Computed values

gaseous C6F14, name: perfluorohexane
functional: ωB97M-V//ωB97X-D3(BJ)
remark: probably too low, as the hole spreads too widely
vertical ionisation energy (VIE): 12.42 eV

gaseous SH(OMe), name: hydrido(methoxo)sulfur
functional: CCSD(T)//ωB97X-D3(BJ)
remark: not checked against measurements
vertical ionisation energy (VIE): 9.61 eV
adiabatic IE: 8.89 eV
EA_adiab: 0.19 eV
E(neutral) − E(anion) at the anion's equilibrium geometry: 2.18 eV